Q: What does hybrid DFT (HSE06) give for the B–Li complex (B(Al)–Li(Al)) in AlN (charge 0, spin 1, about C1 symmetry, nucleus: N with 3 Al at 1.89 to 1.90 Å and 1 Li at 2.27 Å, 3.46 Å from the atom with the most spin)?
A: The isotropic part of the nitrogen-14 hyperfine tensor is 10.4 MHz, the nitrogen-14 anisotropic hyperfine parameter (A∥ − a)/2 is 16.9 MHz, the e²Qq/h (¹⁴N) is 5.30 MHz, the ηQ is 0.03, the net unpaired spin inside the atomic Voronoi polyhedron is 0.724 electrons and the s-orbital spin population in the atom's PAW sphere is 0.017 electrons.